cubic Co in Fm-3m, No. 225, close-packed step with a triangular microfacet (type B) between (111) terraces, obtained from the unreconstructed stepped (331) surface with single-layer steps and 5.0 Å terraces by LDA on rescaled PBEsol geometries (remark: the same calculation in r2SCAN+rVV10 missed its lab check) => E_step per period along the step 499 meV, step energy per unit length 206.1 meV/Å